compound; system; functional; remark; result
reaction Ru(EtCp)2* + O* → Ru(cyclo[C(CH2CH2)CHCHCHCH])(EtCp)* + OH* on Ru(10-11); -; harmonic transition-state theory on r2SCAN+rVV10//rev-vdW-DF2; the same calculation in rev-vdW-DF2 missed its lab check on barriers; "log10 of the forward rate coefficient in s⁻¹ per surface site at 200 °C, for unit coverages of the reactants -3.1; log10 of the forward rate coefficient in s⁻¹ per surface site at 300 °C, for unit coverages of the reactants -0.5; log10 of the forward rate coefficient in s⁻¹ per surface site at 400 °C, for unit coverages of the reactants 1.4; log10(k_rev/s⁻¹) at 300 °C, per site at unit coverages -19.2"
the reaction Ta(NH)F5* → TaF5* + NH* on N-terminated ε-TaN(10-11); -; harmonic transition-state theory on RPBE//rev-vdW-DF2; the barrier may be far too high, as the path may not begin at the reactant's lowest pose; "base-10 logarithm of the forward reaction rate constant in s⁻¹ at 200 °C 6.2; base-10 logarithm of the forward reaction rate constant in s⁻¹ at 300 °C 7.4; base-10 logarithm of the forward reaction rate constant in s⁻¹ at 400 °C 8.3; log10(k_rev/s⁻¹) at 300 °C, per site at unit coverages -1.0"
reaction Rh(C2H4)2(Cp)* → Rh(cyclo[CCHCHCHCH])(C2H4)2* + H* on Al/Rh-terminated RhAl(110); -; harmonic transition-state theory on rev-vdW-DF2; this method missed its lab check on barriers; "base-10 logarithm of the forward reaction rate constant in s⁻¹ at 200 °C 8.7; base-10 logarithm of the forward reaction rate constant in s⁻¹ at 300 °C 9.4; base-10 logarithm of the forward reaction rate constant in s⁻¹ at 400 °C 9.8; log10(k_rev/s⁻¹) at 300 °C, per site at unit coverages -1.1; log10 γ at 300 °C, γ = reaction probability per gas-surface collision -1.5"
SiN_ads → N_ads + Si_ads on RuAl(100), Al-terminated; -; harmonic transition-state theory on RPBE//rev-vdW-DF2; -; "base-10 logarithm of the forward reaction rate constant in s⁻¹ at 200 °C -1.8; base-10 logarithm of the forward reaction rate constant in s⁻¹ at 300 °C 0.8; base-10 logarithm of the forward reaction rate constant in s⁻¹ at 400 °C 2.6; log10(k_rev/s⁻¹) at 300 °C, per site at unit coverages 0.2"
the reaction Rh(acac)3* + H* → Rh(acac)2* + Hacac* on Si-terminated MnP-type RhSi(011) (axes b < a < c); Hacac: acetylacetone (enol), acac: acetylacetonate; harmonic transition-state theory on rev-vdW-DF2; "this method missed its lab check on barriers; the path may rise further; only an estimate, as no saddle converged"; "log10 of the forward rate coefficient in s⁻¹ per surface site at 200 °C, for unit coverages of the reactants 3.5; log10 of the forward rate coefficient in s⁻¹ per surface site at 300 °C, for unit coverages of the reactants 5.4; log10 of the forward rate coefficient in s⁻¹ per surface site at 400 °C, for unit coverages of the reactants 6.7; log10(k_rev/s⁻¹) at 300 °C, per site at unit coverages -20.5"
BHN(C(CH₃)(NCH₃))(CH₃)* + H* formation from BH₂N(C(CH₃)(NCH₃))(CH₃)* on a (111)-oriented Rh surface; -; harmonic transition-state theory on rev-vdW-DF2; this method missed its lab check on barriers; "base-10 logarithm of the forward reaction rate constant in s⁻¹ at 200 °C 13.0; base-10 logarithm of the forward reaction rate constant in s⁻¹ at 300 °C 13.1; base-10 logarithm of the forward reaction rate constant in s⁻¹ at 400 °C 13.1; log10(k_rev/s⁻¹) at 300 °C, per site at unit coverages 11.3; log10 γ at 300 °C, γ = reaction probability per gas-surface collision 0.0"
reaction AlH(Cp)* → AlH* + (Cp)* on Al-terminated Al3Ti(110); -; harmonic transition-state theory on rev-vdW-DF2; "this method missed its lab check on barriers; the saddle has no imaginary mode on a rigid slab"; "base-10 logarithm of the forward reaction rate constant in s⁻¹ at 200 °C 6.3; base-10 logarithm of the forward reaction rate constant in s⁻¹ at 300 °C 7.5; base-10 logarithm of the forward reaction rate constant in s⁻¹ at 400 °C 8.3; log10(k_rev/s⁻¹) at 300 °C, per site at unit coverages 10.1"
the reaction MoO2I2* → MoOI2* + O* on Si-terminated Mo3Si(110); -; harmonic transition-state theory on optB88-vdW//rev-vdW-DF2; "the same calculation in rev-vdW-DF2 missed its lab check on barriers; it probably has a faster way to split"; "base-10 logarithm of the forward reaction rate constant in s⁻¹ at 200 °C 5.7; base-10 logarithm of the forward reaction rate constant in s⁻¹ at 300 °C 7.0; base-10 logarithm of the forward reaction rate constant in s⁻¹ at 400 °C 8.0; log10(k_rev/s⁻¹) at 300 °C, per site at unit coverages 7.0; log10 γ at 300 °C, γ = reaction probability per gas-surface collision 0.0"
the reaction CHCHCH* → C2H2* + CH* on Si-terminated CoSi2(111); -; harmonic transition-state theory on rev-vdW-DF2; this method missed its lab check on barriers; "base-10 logarithm of the forward reaction rate constant in s⁻¹ at 200 °C -0.7; base-10 logarithm of the forward reaction rate constant in s⁻¹ at 300 °C 1.6; base-10 logarithm of the forward reaction rate constant in s⁻¹ at 400 °C 3.3; log10(k_rev/s⁻¹) at 300 °C, per site at unit coverages 8.0"
the reaction Al(Me-amd)(CH3)* → Al(CH3)* + Me-amd* on Al/Ni-terminated NiAl(110); Me-amd: N,N'-dimethylacetamidinate; harmonic transition-state theory on optB88-vdW//rev-vdW-DF2; "the same calculation in rev-vdW-DF2 missed its lab check on barriers; DFT didn't follow the whole path"; "base-10 logarithm of the forward reaction rate constant in s⁻¹ at 200 °C 4.9; base-10 logarithm of the forward reaction rate constant in s⁻¹ at 300 °C 6.0; base-10 logarithm of the forward reaction rate constant in s⁻¹ at 400 °C 6.8; log10(k_rev/s⁻¹) at 300 °C, per site at unit coverages 9.4"
SiHCl₂(ads) → SiCl₂(ads) + H(ads) on Si-terminated tetragonal MoSi₂(112); -; harmonic transition-state theory on r2SCAN+rVV10//rev-vdW-DF2; the same calculation in rev-vdW-DF2 missed its lab check on barriers; "base-10 logarithm of the forward reaction rate constant in s⁻¹ at 200 °C 5.2; base-10 logarithm of the forward reaction rate constant in s⁻¹ at 300 °C 6.4; base-10 logarithm of the forward reaction rate constant in s⁻¹ at 400 °C 7.3; log10(k_rev/s⁻¹) at 300 °C, per site at unit coverages 3.9"
CH₂C(N)NH* dissociation to CH₂C(N)N* + H* on the NiSi(111) surface exposing both Ni and Si; -; harmonic transition-state theory on optB88-vdW//rev-vdW-DF2; "the same calculation in rev-vdW-DF2 missed its lab check on barriers; the surface itself rearranges"; "base-10 logarithm of the forward reaction rate constant in s⁻¹ at 200 °C -1.0; base-10 logarithm of the forward reaction rate constant in s⁻¹ at 300 °C 1.5; base-10 logarithm of the forward reaction rate constant in s⁻¹ at 400 °C 3.2; log10(k_rev/s⁻¹) at 300 °C, per site at unit coverages 0.9"
*BH₂OH → *BHOH + *H over Mo(111); -; harmonic transition-state theory on r2SCAN+rVV10//rev-vdW-DF2; the same calculation in rev-vdW-DF2 missed its lab check on barriers; "base-10 logarithm of the forward reaction rate constant in s⁻¹ at 200 °C 12.2; base-10 logarithm of the forward reaction rate constant in s⁻¹ at 300 °C 12.4; base-10 logarithm of the forward reaction rate constant in s⁻¹ at 400 °C 12.5; log10(k_rev/s⁻¹) at 300 °C, per site at unit coverages 8.8; log10 γ at 300 °C, γ = reaction probability per gas-surface collision 0.0"
reaction NbH3Cp2* + H* → NbH3(Cp)* + CpH* on Si-terminated NbSi2(10-12); -; harmonic transition-state theory on r2SCAN+rVV10//rev-vdW-DF2; "the same calculation in rev-vdW-DF2 missed its lab check on barriers; the saddle is only one stage's, and another may be higher; the barrier may be far too high, as the path may not begin at the reactant's lowest pose; DFT didn't follow the whole path"; "log10 of the forward rate coefficient in s⁻¹ per surface site at 200 °C, for unit coverages of the reactants -4.0; log10 of the forward rate coefficient in s⁻¹ per surface site at 300 °C, for unit coverages of the reactants -1.2; log10 of the forward rate coefficient in s⁻¹ per surface site at 400 °C, for unit coverages of the reactants 0.7"
formation of SiCl* and dmap* from SiClOCH(CH₂N(CH₃)₂)(CH₃)* on the Ni-terminated (100) facet of δ-Ni₂Si (indexed with b < a < c); dmap: 1-dimethylamino-2-propoxide; harmonic transition-state theory on RPBE//rev-vdW-DF2; the barrier may be far too high, as the path may not begin at the reactant's lowest pose; "base-10 logarithm of the forward reaction rate constant in s⁻¹ at 200 °C -1.8; base-10 logarithm of the forward reaction rate constant in s⁻¹ at 300 °C 0.7; base-10 logarithm of the forward reaction rate constant in s⁻¹ at 400 °C 2.4; log10(k_rev/s⁻¹) at 300 °C, per site at unit coverages 3.3"
the reaction Al(acac)(CH3)2* → Al(CH3)2* + acac* on Al/Co-terminated CoAl(110); acac: acetylacetonate; harmonic transition-state theory on rev-vdW-DF2; "this method missed its lab check on barriers; the program warned about an electronic state; only an estimate, as no saddle converged"; "base-10 logarithm of the forward reaction rate constant in s⁻¹ at 200 °C 3.8; base-10 logarithm of the forward reaction rate constant in s⁻¹ at 300 °C 5.6; base-10 logarithm of the forward reaction rate constant in s⁻¹ at 400 °C 6.9; log10(k_rev/s⁻¹) at 300 °C, per site at unit coverages 9.7; log10 γ at 300 °C, γ = reaction probability per gas-surface collision 0.0"
reaction Cu(CF3C(O)CC(CF3)O)(hfac)* → Cu(hfac)* + CF3C(O)CC(CF3)O* on Al-terminated θ-CuAl2(001); hfac: hexafluoroacetylacetonate; harmonic transition-state theory on rev-vdW-DF2; "this method missed its lab check on barriers; the saddle has no imaginary mode on a rigid slab; the surface itself rearranges; further bonds break past the saddle"; "base-10 logarithm of the forward reaction rate constant in s⁻¹ at 200 °C 5.1; base-10 logarithm of the forward reaction rate constant in s⁻¹ at 300 °C 6.5; base-10 logarithm of the forward reaction rate constant in s⁻¹ at 400 °C 7.6; log10(k_rev/s⁻¹) at 300 °C, per site at unit coverages -2.0"
*CH₃CH(CH₃)OH → *CH₃CH(CH₂)OH + *H over W(110); -; harmonic transition-state theory on rev-vdW-DF2; this method missed its lab check on barriers; "base-10 logarithm of the forward reaction rate constant in s⁻¹ at 200 °C 6.2; base-10 logarithm of the forward reaction rate constant in s⁻¹ at 300 °C 7.2; base-10 logarithm of the forward reaction rate constant in s⁻¹ at 400 °C 7.9; log10(k_rev/s⁻¹) at 300 °C, per site at unit coverages 2.1; log10 γ at 300 °C, γ = reaction probability per gas-surface collision -0.7"
*BHCl₂ → *BHCl + *Cl over Co(0001); -; harmonic transition-state theory on r2SCAN+rVV10//rev-vdW-DF2; the same calculation in rev-vdW-DF2 missed its lab check on barriers; "base-10 logarithm of the forward reaction rate constant in s⁻¹ at 200 °C 11.9; base-10 logarithm of the forward reaction rate constant in s⁻¹ at 300 °C 12.1; base-10 logarithm of the forward reaction rate constant in s⁻¹ at 400 °C 12.2; log10(k_rev/s⁻¹) at 300 °C, per site at unit coverages 7.0; log10 γ at 300 °C, γ = reaction probability per gas-surface collision 0.0"
Ti(HF)NF₂* dissociation into TiNF₂* and HF* on the N/Ti-terminated TiN(100) surface; -; harmonic transition-state theory on optB88-vdW//rev-vdW-DF2; "the same calculation in rev-vdW-DF2 missed its lab check on barriers; a bond is so stretched that an adsorbate may be little more than its pieces; freeing the products takes more than this barrier; a reactant or product has no intact minimum"; "base-10 logarithm of the forward reaction rate constant in s⁻¹ at 200 °C 11.1; base-10 logarithm of the forward reaction rate constant in s⁻¹ at 300 °C 11.4; base-10 logarithm of the forward reaction rate constant in s⁻¹ at 400 °C 11.7"
SiH₃Cl* decomposition to SiH₃* + Cl* on the Si termination of C49-TiSi₂(021) in the a < c < b cell setting; -; harmonic transition-state theory on optB88-vdW//rev-vdW-DF2; "the same calculation in rev-vdW-DF2 missed its lab check on barriers; further bonds break past the saddle"; "base-10 logarithm of the forward reaction rate constant in s⁻¹ at 200 °C 11.1; base-10 logarithm of the forward reaction rate constant in s⁻¹ at 300 °C 11.2; base-10 logarithm of the forward reaction rate constant in s⁻¹ at 400 °C 11.4; log10(k_rev/s⁻¹) at 300 °C, per site at unit coverages 1.1; log10 γ at 300 °C, γ = reaction probability per gas-surface collision -1.6"
*CH₂CHCHO → *CHCHCHO + *H over Cu(111); -; harmonic transition-state theory on optB88-vdW//rev-vdW-DF2; the same calculation in rev-vdW-DF2 missed its lab check on barriers; "base-10 logarithm of the forward reaction rate constant in s⁻¹ at 200 °C 0.7; base-10 logarithm of the forward reaction rate constant in s⁻¹ at 300 °C 3.0; base-10 logarithm of the forward reaction rate constant in s⁻¹ at 400 °C 4.5; log10(k_rev/s⁻¹) at 300 °C, per site at unit coverages 6.8; log10 γ at 300 °C, γ = reaction probability per gas-surface collision -8.1"
reaction CN* → C* + N* on Al-terminated γ-TiAl(110); -; harmonic transition-state theory on r2SCAN+rVV10//rev-vdW-DF2; "the same calculation in rev-vdW-DF2 missed its lab check on barriers; the slab's lower magnetic state isn't used"; "base-10 logarithm of the forward reaction rate constant in s⁻¹ at 200 °C 3.6; base-10 logarithm of the forward reaction rate constant in s⁻¹ at 300 °C 5.3; base-10 logarithm of the forward reaction rate constant in s⁻¹ at 400 °C 6.4; log10(k_rev/s⁻¹) at 300 °C, per site at unit coverages -8.4"
reaction SiFI₃* → SiFI₂* + I* on Ru/Si-terminated CsCl-type RuSi(110); -; harmonic transition-state theory on r2SCAN+rVV10//rev-vdW-DF2; "the same calculation in rev-vdW-DF2 missed its lab check on barriers; the saddle is mainly another motion than the bond's breaking"; "base-10 logarithm of the forward reaction rate constant in s⁻¹ at 200 °C 11.7; base-10 logarithm of the forward reaction rate constant in s⁻¹ at 300 °C 11.9; base-10 logarithm of the forward reaction rate constant in s⁻¹ at 400 °C 12.0; log10(k_rev/s⁻¹) at 300 °C, per site at unit coverages -6.6; log10 γ at 300 °C, γ = reaction probability per gas-surface collision 0.0"